SrIr4Ga6 (P-6m2)
functional: DFT (r2SCAN)
maximum ρλ over the transport axes: 33.0 ×10⁻¹⁶ Ω m²